one Cl atom replacing one O atom in amorphous In-Ga-Zn oxide (In:Ga:Zn atomic ratio 3:2:1), charge +1, as a chloride ion, with Cl bonded to Zn at 2.25 Å, Ga at 2.25 Å, In at 2.62 Å
functional: r2SCAN meta-GGA
remark: a learned potential made the glass
highest local vibrational mode frequency of the defect (harmonic, frozen host): 317 cm⁻¹
net atomic charge of that Cl from Bader analysis: -0.60 e

CH3Cl adsorbed on Mo(321)
functional: optB88-vdW//rev-vdW-DF2
remark: the same calculation in rev-vdW-DF2 missed its lab check
E_ads (negative if bound): -0.89 eV
E_f [CH4(g)/HCl(g)/H2(g) reference]: -0.07 eV

reaction Ir(cod)(Cp)* → Ir(cyclo[CCHCHCHCH])(cod)* + H* on Ir(111), cod: 1,5-cyclooctadiene
functional: RPBE//rev-vdW-DF2
remark: this method puts whole depositions too far uphill
ΔE_rxn (species adsorbed separately): -1.84 eV

Σ25(710) STGB (rotation axis [001]) in face-centered cubic Cu
functional: r2SCAN meta-GGA
remark: not checked against measurements; a lower structure may exist; may depend on the cell's size
W_sep (work of separation): 2.86 J/m²

dissociative electron attachment to gas-phase RuO3F2 yielding RuO2F2⁻ + O
functional: B2GP-PLYP-D3(BJ)//ωB97X-D3(BJ)
remark: not checked against measurements
minimum energy thermochemically required for the reaction at 0 K: -2.09 eV

the reaction Mo(PF3)3* → Mo(PF3)2* + PF3* on Si-terminated Mo3Si(110)
functional: r2SCAN+rVV10//rev-vdW-DF2
remark: the same calculation in rev-vdW-DF2 missed its lab check
reaction barrier measured from the adsorbed reactant: 1.48 eV

reaction Cu(dmap)* → Cu(CH3N(CH3)CH2C(CH3)O)* + H* on Al-terminated θ-CuAl2(001), dmap: 1-dimethylamino-2-propoxide
functional: optB88-vdW//rev-vdW-DF2
remark: the same calculation in rev-vdW-DF2 missed its lab check; the barrier may be too low, as DFT didn't follow the whole path
reaction barrier measured from the adsorbed reactant: 1.66 eV

tantalum hemicarbide (Ta2C) [P-3m1], Cu_C center
functional: r2SCAN meta-GGA
q_Bader(Cu): -1.27 e
atomic magnetic moment of copper: 0.0 Bohr magnetons
V_rel: 9.8 Å^3
shortest Cu-Ta interatomic distance: 2.36 Å